First-principles data

At the DFT-r2SCAN level, an O atom (bonded to 1 In and 2 Ga; 3.28 Å from the defect) at an O vacancy holding one H (charge +1; as H on metal; the missing O was bonded to 1 In, 1 Ga and 1 Zn; nearest metals In at 2.1 Å, Zn at 2.4 Å, Ga at 3.3 Å, In at 3.5 Å and Zn at 3.7 Å) in amorphous InGaZnO4 of low density (5.24 g/cm³) (remark: such values missed their lab check; a learned potential made the glass; includes a lasting rearrangement of the glass) shows a ¹⁷O NMR quadrupolar coupling parameter C_Q of 6.05 MHz and an asymmetry ηQ of the quadrupole coupling tensor of 0.28.